Simulation summary

U3Sb2N3 (space group P4/nmm) by r2SCAN => density ρ 10.53 g/cc, E_compound − E_competing phases 60 meV atom⁻¹, E_coh per atom 5.82 eV/atom, density of states at the Fermi energy 0.64 per eV per atom
Cr3O4(OH)2 (space group C2/m) by r2SCAN+U => density ρ 4.51 g/cc, E_compound − E_competing phases 3 meV atom⁻¹, density of states at the Fermi energy 0.12 per eV per atom
Na2Mn5As4 (space group I-42m, #121) by r2SCAN+rVV10 => density ρ 4.39 g/cc, E_coh per atom 3.36 eV/atom
Cs2CdCl4 (space group Cmcm, #63) by PBE => density ρ 2.82 g/cc, E_compound − E_competing phases 16 meV atom⁻¹, E_coh per atom 2.80 eV/atom
tetragonal CuFe2O4 by r2SCAN+U => density ρ 5.36 g/cc, E_compound − E_competing phases 99 meV atom⁻¹, density of states at the Fermi energy 0.05 per eV per atom [lab value: CuFe2O4 (phase not stated): density = 5.42 g/cm³ (X-ray density)]
La2InGe2 (space group P4/mbm, #127) by PBEsol => density ρ 7.05 g/cc, density of states at the Fermi energy 0.54 per eV per atom
Zn(OCN)2 (space group C2/m) by r2SCAN+rVV10 => density ρ 2.91 g/cc, E_coh per atom 5.24 eV/atom
Ce2Mn2Cu6Zn9 (space group R-3m, #166) by r2SCAN => density ρ 7.79 g/cc, E_coh per atom 2.89 eV/atom, density of states at the Fermi energy 0.53 per eV per atom
PbLuO2Cl (space group P21/m) by r2SCAN => density ρ 7.75 g/cc, E_compound − E_competing phases 67 meV atom⁻¹, E_coh per atom 5.38 eV/atom
TcSiB (space group Pnma, #62) by r2SCAN => density ρ 6.82 g/cc, E_compound − E_competing phases 75 meV atom⁻¹, E_coh per atom 6.13 eV/atom, density of states at the Fermi energy 0.06 per eV per atom
MgV2O5 (space group Cmcm, #63) by r2SCAN+rVV10 => density ρ 3.43 g/cc, E_compound − E_competing phases 54 meV atom⁻¹, E_coh per atom 6.00 eV/atom
AgCuS (space group Cmcm) by r2SCAN+rVV10 => density ρ 6.35 g/cc, E_coh per atom 3.62 eV/atom [lab value: density = 6.26 g/cm³ (stromeyerite, from X-ray cell)]